{"formula": "delta-Al₃FeSi₂", "sg": "Pbcn", "xc": "r2SCAN", "rigidity modulus [GPa]": 90, "Young's modulus of elasticity [GPa]": 217}
{"formula": "ordered Mg₀.₂₅Hg₀.₇₅S", "sg": "P4̄3m", "xc": "r2SCAN", "magnetic moment per atom [μ_B/atom]": 0.00}
{"formula": "BiRb₃O₃", "sg": "P2₁3", "xc": "at 0 K, r2SCAN+rVV10", "largest linear electro-optic coefficient at constant strain [pm/V]": 0.09, "largest n³r at constant strain [pm/V]": 0.50, "constant-strain n³r normalised by the permittivity along the field for the most favourable direction [pm/V]": 0.07}
{"formula": "TiS5", "sg": "Cmcm", "xc": "Meep, on r2SCAN", "WGP ER (λ = 365 nm) [dB]": 18.8, "pass-axis transmittance of the wire grid at 365 nm [%]": 67}
{"formula": "FeLa₃O₆", "sg": "Cmc2₁", "xc": "r2SCAN+U", "MFP above which phonons contribute half of κL at 300 K from the Boltzmann transport equation with r²SCAN+U [nm]": 46.2, "four-phonon scattering fraction for heat-carrying modes at 300 K from the Boltzmann transport equation with r2SCAN+U [%]": 6.9}
{"formula": "CaLiP", "sg": "Pnma", "xc": "r2SCAN", "volume [Å3/atom]": 19.0}
{"formula": "Zr2MoPd", "sg": "P4/mmm", "xc": "r2SCAN", "ΔHf [eV/atom]": -0.41}
{"formula": "BiCu3S3", "sg": "P212121", "xc": "r2SCAN+rVV10", "B0 [GPa]": 47}
{"formula": "YbNi4Cd", "sg": "F-43m", "xc": "r2SCAN", "ΔHf [eV/atom]": -0.23}
{"formula": "Bi4Se2S", "sg": "R-3m", "xc": "vdW-DF3-opt2", "magnetic moment per atom [μ_B/atom]": 0.00}
{"formula": "(101)-oriented Mo₄Nd₂O₁₅ surface", "sg": "P1̄", "xc": "r2SCAN", "remark": "4f levels left out", "ionisation energy [eV]": 7.47}
{"formula": "half-Heusler zirconium nickel stannide", "xc": "r2SCAN", "density ρ [g/cm3]": 7.81, "E_hull (compound itself excluded from the hull) [meV atom⁻¹]": -204, "atomisation energy per atom [eV/atom]": 5.29, "experiment": "density = 7.81 g/cm³ (MgAgAs type, X-ray density, X-ray powder diffraction)"}
{"formula": "Sr12Al14O33", "sg": "P1", "xc": "PBE0", "theoretical smallest direct gap [eV]": 4.82, "theoretical band gap including spin-orbit coupling [eV]": 4.82, "density ρ [g/cm3]": 3.46, "E_hull (compound itself excluded from the hull) [meV atom⁻¹]": 5}
{"formula": "Ga₃LaSr", "sg": "Cmcm", "xc": "linear response in r2SCAN", "EPC constant λ (r2SCAN, SOC-corrected where applicable)": 0.51}
{"formula": "Nb₂BC", "sg": "Cmcm", "xc": "r2SCAN", "B0 [GPa]": 273}
{"formula": "(130)-oriented Ga₂Na₂GeS₆ surface", "sg": "Fdd2", "xc": "r2SCAN+rVV10", "remark": "perhaps lowered by a distortion", "specific surface energy [J/m²]": 0.68}
{"formula": "(110)-oriented AlY₃O₆ surface", "sg": "Pnnm", "xc": "r2SCAN", "remark": "may be polar", "specific surface energy [J/m²]": 1.95}
{"formula": "La2Bi2O7", "sg": "Fd-3m", "xc": "r2SCAN", "reflectivity difference ΔR between polarisations at λ = 633 nm [points]": 0, "imaginary part of the interband dielectric function averaged over 800–2500 nm": 0.3, "average C_abs/V of a small sphere in water (λ = 700–1350 nm) [μm² per μm³]": 0.77, "average C_abs/V of a small sphere in water (λ = 400–700 nm) [μm² per μm³]": 4.4}
{"formula": "SnCs₂Ge₃O₉", "sg": "P6₃/m", "xc": "r2SCAN", "B0 [GPa]": 73}
{"formula": "CaTi2N3", "sg": "P-3m1", "xc": "anisotropic Eliashberg theory in PBEsol", "Tc obtained by solving the anisotropic Eliashberg equations [K]": 6.9}
{"formula": "BaZn2Sb2", "sg": "Pnma", "xc": "PBEsol", "B0 [GPa]": 44}
{"formula": "Sc₄N₃", "sg": "R3̄m", "xc": "r2SCAN", "density ρ [g/cm3]": 3.94, "E_hull (compound itself excluded from the hull) [meV atom⁻¹]": 12, "atomisation energy per atom [eV/atom]": 6.23, "total density of states (TDOS) at EF [per eV per atom]": 0.25}
{"formula": "NaZnGe", "sg": "Imm2", "xc": "r2SCAN", "r2SCAN resistivity of a square wire of width 8 nm at 300 K [μΩ·cm]": 119.4}
{"formula": "wurtzite MgO", "sg": "P63mc", "case": "(10-10) surface", "xc": "r2SCAN", "ionisation energy [eV]": 5.61, "experiment": "MgO (Fm-3m): ionisation energy = 6.7 eV (MIES)"}